Computed values

HSE06 hybrid DFT run on bixbyite In2O3 (No. 206), vanadium substituting for indium, charge +1, spin 1/2, on the In site with 6 O at a mean 2.19 Å, about C2 symmetry, nucleus: In with 6 O at 2.11 to 2.26 Å, 3.83 Å from the atom with the most spin, mean of 2 alike (remark: the isotropic part lacks core polarization) finished: isotropic ¹¹⁵In hyperfine coupling a = 17.9 MHz, axial ¹¹⁵In hyperfine coupling b (A∥ = a + 2b) = 0.55 MHz